DFT results

compound & space group & case & theory & remark & electronic density of states near the Fermi level (within about 0.2 eV) [states/eV per atom] \\
\hline
tetragonal CaSc2In3 intermetallic & P4/mmm, tetragonal & - & HSE06 & - & 0.508 \\
Nb5Ir4Pd & P4/mmm & - & r2SCAN+SOC & - & 0.796 \\
orthorhombic ruthenium boride (RuB) & Immm, orthorhombic & (100) face, 8.7 Å film & r2SCAN & - & 0.409 \\
hexagonal FeCo7 intermetallic & P-6m2, hexagonal & (11-20) face, 4.9 Å film & HSE06 & doubtful: the cells may differ in a second way, such as a distortion that only some of them made, so their differences needn't come from the stated change & 0.186 \\